Calculated properties

Within DD-PBE0 on HSE06 geometries, a native oxygen interstitial (O_i) in cubic yttrium oxide (charge -1, spin 1/2, about C1 symmetry, nucleus: Y with 7 O at 2.25 to 2.46 Å, 2.46 Å from the atom with the most spin) (remark: this charge is never the stable one; the isotropic part lacks core polarization) is found to have an isotropic ⁸⁹Y hyperfine coupling a of -0.68 MHz and an axial ⁸⁹Y hyperfine coupling b (A∥ = a + 2b) of -1.65 MHz.